Calculated properties

When the (100) surface of Na11CuC12O12N12 (space group C2) is calculated with r2SCAN, the surface energy is 0.6 J/m2.
When Cu3PO4(110) surface (space group Pmn21) is calculated with r²SCAN+U+rVV10, the surface energy is 0.7 J/m2.
We ran r2SCAN on the (20-3) surface of LiAuO2 (space group C2/m) (remark: perhaps lowered by a distortion) and found that its surface energy is 0.5 J/m2.
We ran r2SCAN on Ti2AsTe(20-21) surface (space group P-6m2) and found that its surface energy is 0.7 J/m2.
We ran r2SCAN on Zr4Ge3Si5(001) surface (space group Amm2) and found that its surface energy is 1.4 J/m2.
When the (10-12) surface of NaGeP (space group P63mc) is calculated with r²SCAN+rVV10 (remark: may be polar), the surface energy is 0.9 J/m2.
When the (110) surface of Ag3TaTe4 (space group Pm) is calculated with r2SCAN (remark: perhaps lowered by a distortion), the surface energy is 0.1 J/m2.
We ran r2SCAN on the (130) surface of LuHfTaN4 (space group P21) (remark: may be polar) and found that its surface energy is 2.0 J/m2.
When CoAl3O6(11-20) surface (space group R3) (non-spin-polarized) is calculated with r2SCAN (remark: may be polar), the surface energy is 2.4 J/m2.
When Hf2SiN4(111) surface (space group Fd-3m) is calculated with r2SCAN (remark: perhaps lowered by a distortion), the surface energy is 1.6 J/m2.
When the (100) surface of orthorhombic BeSiN2 (space group Pna21) is calculated with r2SCAN, the surface energy is 2.6 J/m2.
When the (02-1) surface of (NH4)3NaSn4F12 (space group P1) is calculated with r2SCAN, the surface energy is 0.2 J/m2.
When Co3Al2Si(10-13) surface (space group P-3m1) is calculated with r2SCAN, the surface energy is 2.2 J/m2.
We ran r2SCAN on La3BC2O(010) surface (space group Cmcm) and found that its surface energy is 0.8 J/m2.
When the (001) surface of Zn2SbN3 (space group Cc) is calculated with r²SCAN+rVV10 (remark: may be polar), the surface energy is 1.7 J/m2.
When Zr4N2H(001) surface (space group C2/m) is calculated with r2SCAN, the surface energy is 1.6 J/m2.